DFT results

Crystal	Symmetry	Functional	Result
KSr2PuO5	Immm	r2SCAN	nearest-neighbour Pu–O distance 2.12 Å; nearest-neighbour Sr–O distance 2.41 Å; nearest-neighbour K–O distance 3.13 Å
Pd7La3As4	C2/m	r2SCAN	nearest-neighbour Pd–As distance 2.52 Å; nearest-neighbour La–Pd distance 2.85 Å; nearest-neighbour La–As distance 3.10 Å
AuPd3Ba8	R-3m	r2SCAN+rVV10	nearest-neighbour Ba–Pd distance 3.15 Å; nearest-neighbour Ba–Au distance 3.23 Å
ZnPd2Ca	R-3m	r2SCAN	nearest-neighbour Pd–Zn distance 2.58 Å; nearest-neighbour Ca–Pd distance 2.91 Å
C16H20N10O8Zn	P-1	r2SCAN+rVV10	nearest-neighbour O–H distance 0.98 Å; nearest-neighbour C–H distance 1.08 Å; nearest-neighbour C–O distance 1.24 Å; minimum N–N interatomic distance 1.31 Å; nearest-neighbour C–N distance 1.33 Å; minimum C–C interatomic distance 1.39 Å
Ca5Al2	Ibam	r2SCAN	nearest-neighbour Ca–Al distance 3.18 Å
Fe3NbTa2	P4/mmm	r2SCAN	nearest-neighbour Ta–Fe distance 2.64 Å; nearest-neighbour Nb–Fe distance 2.67 Å
PaAuNaTe3	P21/m	r2SCAN+rVV10	nearest-neighbour Au–Te distance 2.77 Å; nearest-neighbour Pa–Te distance 3.02 Å; nearest-neighbour Na–Te distance 3.24 Å
PuCaBr6	R-3	r2SCAN+U	nearest-neighbour Pu–Br distance 2.77 Å; nearest-neighbour Ca–Br distance 2.91 Å
AlFeCoO4	P41	r2SCAN+U	nearest-neighbour Fe–O distance 1.89 Å; nearest-neighbour Al–O distance 1.90 Å; nearest-neighbour Co–O distance 2.04 Å
CrNaRb2OF5	Fmm2	r2SCAN+U	nearest-neighbour Cr–O distance 1.68 Å; nearest-neighbour Cr–F distance 1.89 Å; nearest-neighbour Na–F distance 2.28 Å; nearest-neighbour Rb–F distance 2.92 Å
C12H8CdI2N2	C2/c	r2SCAN+rVV10	nearest-neighbour H–C distance 1.08 Å; nearest-neighbour N–C distance 1.32 Å; minimum C–C interatomic distance 1.36 Å; nearest-neighbour N–Cd distance 2.37 Å; nearest-neighbour H–I distance 2.88 Å
PuThNa2N4	P2/m	r2SCAN	nearest-neighbour Pu–N distance 2.03 Å; nearest-neighbour Th–N distance 2.35 Å; nearest-neighbour Na–N distance 2.61 Å
ZnMgY	P63/mmc	r2SCAN	nearest-neighbour Y–Zn distance 2.90 Å; minimum Mg–Mg interatomic distance 3.06 Å
Sr2Zn4Ge3Bi	P-4m2	r2SCAN	nearest-neighbour Zn–Ge distance 2.44 Å; nearest-neighbour Zn–Bi distance 2.76 Å; nearest-neighbour Sr–Zn distance 3.38 Å
Ag4Y	I4/m	r2SCAN	minimum Ag–Ag interatomic distance 2.89 Å; nearest-neighbour Y–Ag distance 3.02 Å